Calculated properties

We ran HSE06 hybrid DFT on InGaAs2 [#25] and found that its calculated E_g is 0.00 eV. In the lab, Ga0.5In0.5As (alloy) shows a band gap of 0.8 eV (polycrystal, 100 K, direct, n = 5e16 to 2.5e18 cm-3, photoconductivity). When Os4FeGa5 [#123] (+1.6% (110) biaxial strain) is calculated with r2SCAN+SOC, the calculated E_g is 0.00 eV. We ran HSE06 hybrid DFT on calcium disilicide (CaSi2) [#136] and found that its calculated E_g is 0.00 eV. As measured, CaSi2 (Cc type, tetragonal) has a band gap of 0 eV (a metal, no gap). We ran HSE06 hybrid DFT on KRhGeS4 [#74] (constrained to the AgRhGeS4 lattice) and found that its calculated E_g is 2.31 eV.